{"formula": "CoCu", "sg": "#166", "case": "(11-20) surface, film thickness 3.7 Å", "xc": "r²SCAN+rVV10", "surface formation energy [J/m²]": 2.48}
{"formula": "Mg₂Pd₃Sn₂", "sg": "#160", "xc": "HSE12s", "D(E) averaged from about 0.4 eV below to about 0.4 eV above E_F [states/eV per atom]": 0.321}
{"formula": "Li₄OsH₆", "sg": "#167", "case": "Os-site Rh, 1-in-4 replacement", "xc": "PET-OMat-S (machine-learned potential)", "substitution energy [eV]": 0.08}
{"formula": "SC16 GaAs", "case": "(001) surface, film thickness 3.5 Å", "xc": "r2SCAN", "ionization energy [eV]": 5.71, "lab value": "GaAs (F-43m): ionisation energy = 5.4 eV ((001) face, c(2x8) reconstruction, corrected value, ultraviolet photoemission)"}
{"formula": "Sc₄RhPd₂Ag", "sg": "#166", "case": "(10-10) surface, film thickness 5.3 Å", "xc": "PBEsol", "surface formation energy [J/m²]": 1.50}
{"formula": "BaPdSi3", "sg": "I4mm", "case": "Sb substituting for Si (5-fold site), 1 in 15", "xc": "r2SCAN", "substitution energy [eV]": -0.29}
{"formula": "Cr₂Hf₂C₃", "sg": "#12", "case": "(001) surface, film thickness 4.8 Å", "xc": "r2SCAN", "calculated band-gap energy [eV]": 0.00}
{"formula": "AgInZrTe₃", "sg": "#11", "case": "(010) surface, film thickness 8.2 Å", "xc": "PBEsol", "calculated band-gap energy [eV]": 0.69}
{"formula": "ScIn₃GaN₅", "sg": "#160", "case": "(11-20) surface, film thickness 5.2 Å", "xc": "PBEsol", "electron affinity χ [eV]": 4.15}
{"formula": "Sr2Pd6Cu3Ag", "sg": "P-6m2", "xc": "BEEF-vdW", "V/N [Å3/atom]": 19.2}
{"formula": "MgNi₂Ga", "sg": "#123", "case": "(110) surface, film thickness 8.3 Å", "xc": "PBEsol", "remark": "doubtful", "D(E) averaged from about 0.2 eV below to about 0.2 eV above E_F [states/eV per atom]": 0.487}
{"formula": "Mg₂CdZnS₄", "sg": "#8", "xc": "r2SCAN", "ΔE_f [eV atom⁻¹]": -1.26}
{"formula": "Cr₂Al", "sg": "#164", "xc": "MACE-MPA-0 (machine-learned potential)", "ΔE_f [eV atom⁻¹]": -0.05, "lab value": "Cr2Al (C11, I4/mmm): formation enthalpy = -32.7 kJ/mol"}
{"formula": "TiPd₂In", "sg": "#225", "case": "(110) surface, film thickness 11.2 Å", "xc": "optB88-vdW", "D(E) averaged from about 0.2 eV below to about 0.2 eV above E_F [states/eV per atom]": 0.877}
{"formula": "Fe₇Co₂", "sg": "#164", "case": "Fe-site Au (next to 4 Co and 4 Fe), 1-in-28 replacement", "xc": "optPBE-vdW", "remark": "doubtful: it includes the strain energy of another functional's geometry", "substitution energy [eV]": 1.04}
{"formula": "Fe3Pt2Pd", "sg": "P4/mmm", "case": "(101) surface, 10.4 Å film", "xc": "PET-OMat-S (machine-learned potential)", "surface formation energy [J/m²]": 2.20}
{"formula": "CuFeI₄", "sg": "#5", "xc": "HSE06", "calculated widest gap in the density of states around E_F [eV]": 1.815, "calculated E_gap (HOMO-LUMO) [eV]": 1.815, "highest spin moment of any atom [μ_B]": 3.814}
{"formula": "Li₂TlAsSe₄", "sg": "#121", "xc": "PBEsol", "remark": "doubtful", "total (electronic + ionic) dielectric constant": 16.0}
{"formula": "ordered Hf₀.₂₅Zr₀.₇₅Se₂", "sg": "#166", "case": "2D sheet, 3 ML", "xc": "r²SCAN+D3(BJ)", "m_e* [m₀]": 0.37}
{"formula": "Cs₂KMoCl₆", "sg": "#225", "xc": "optPBE-vdW", "V/N [Å3/atom]": 32.0}
{"formula": "SrCaNI", "sg": "#186", "case": "neutral I vacancy, supercell size: 32 atoms, reference: pure elements", "xc": "PBEsol+D3(BJ)", "remark": "doubtful: it includes the strain energy of another functional's geometry", "E_form [eV]": 4.24}
{"formula": "Hf₂ZrS₄Se₂", "sg": "#5", "xc": "MGGAC", "calculated direct gap E_g,dir [eV]": 1.982}
{"formula": "Cs₂CoSiO₄", "sg": "#36", "case": "Si-site B, 1-in-4 replacement", "xc": "r2SCAN", "calculated widest gap in the density of states around E_F [eV]": 0.867, "calculated E_gap (HOMO-LUMO) [eV]": 0.096}
{"formula": "In₆AlSb₇", "sg": "#119", "case": "neutral Sb vacancy (site 4 of 4), supercell size: 28 atoms, reference: pure elements", "xc": "PBEsol", "E_form [eV]": 1.85}
{"formula": "Ba₃RuO₅", "sg": "#71", "xc": "SevenNet-0 (machine-learned potential)", "ΔE_f [eV atom⁻¹]": -2.15}
{"formula": "Mg₂ZnS₂Se", "sg": "#36", "xc": "PET-MAD-S 1.6+D3(BJ) (machine-learned potential)", "lowest zone-centre optic mode frequency (negative when imaginary) [cm-1]": 66.88}
{"formula": "Ba₃Ga₂Si₄", "sg": "#12", "case": "Ga-site Sn, 1-in-6 replacement", "xc": "PBEsol", "substitution energy [eV]": 0.40}
{"formula": "Sr2CoReO6", "sg": "P21/c", "case": "(010) surface, 5.5 Å film", "xc": "HISS", "remark": "not the ground state; doubtful", "ionization energy [eV]": 5.86}
{"formula": "Hg2STe", "sg": "I-42d", "case": "neutral F interstitial, 32-atom cell", "xc": "HSE06", "calculated widest gap in the density of states around E_F [eV]": 0.438, "calculated E_gap (HOMO-LUMO) [eV]": 0.000}
{"formula": "HfTaAu", "sg": "#129", "case": "(100) surface, film thickness 8.6 Å", "xc": "mBEEF", "remark": "doubtful: it includes the strain energy of another functional's geometry", "surface formation energy [J/m²]": 2.09}
{"formula": "PdAuAg₄", "sg": "#12", "xc": "r2SCAN", "D(E) averaged from about 0.4 eV below to about 0.4 eV above E_F [states/eV per atom]": 0.270}
{"formula": "Ti₂GaC MAX phase", "case": "Ga-site Mn, 1-in-8 replacement", "xc": "PBEsol", "substitution energy [eV]": 2.28}